Calculated properties

MgTiZnGa (No. 47); mBEEF; N(E) within ~0.2 eV of EF: 0.446 states/eV per atom; average Fermi velocity: 4.479 10⁵ m/s